Within r²SCAN, GdThPd₂ (space group No. 38) is found to have a volume of 24 Å³/atom.